DFT results

PBEsol run on ZnSr2N2 [I4/mmm, No. 139], (100) biaxial strain, ε = +1% finished: effective mass of electrons = 0.32 m0
PBE run on ScGe2SbTe5 [P3m1], -1.5% biaxial strain in the (0001) plane finished: effective mass of electrons = 0.55 m0
PBEsol run on GeSiO4 [P-3m1, No. 164] finished: effective mass of electrons = 0.48 m0
LDA run on TiSnPb2O6 [P4/mmm, No. 123] (remark: doubtful) finished: effective mass of electrons = 0.68 m0
r²SCAN run on Zn2CdS3 [P3m1, No. 156] finished: effective mass of electrons = 0.18 m0
PBEsol run on AlGa2InO6 [R3, No. 146] finished: effective mass of electrons = 0.25 m0
PBEsol run on Sr2H2ClBr [P4mm, No. 99] finished: effective mass of electrons = 0.52 m0
PBE run on Hf2YCsO6 [P4/mmm, No. 123] finished: effective mass of electrons = 0.52 m0
mBJ run on HgInGaTe4 [Ama2] finished: effective mass of electrons = 0.19 m0
PBEsol run on NaICl2 [R-3m, No. 166] finished: effective mass of electrons = 0.83 m0
PBEsol run on Ga3P2As [P3m1, No. 156] (remark: doubtful) finished: effective mass of electrons = 0.09 m0
PBE run on ZrHf3O8 [I-42m, No. 121], (100) biaxial strain, ε = +1.2% finished: effective mass of electrons = 1.12 m0